Simulation summary

Task: estimate the LDA result for the (11-20) surface of CrFeTe2 in P-3m1 (6.0 Å film).
Answer: density of states within about 0.2 eV of the Fermi energy 1.031 states/eV per atom, spin polarization near E$_F$ -38.66 % and largest local spin magnetic moment μ$_{spin}$ 3.439 Bohr magnetons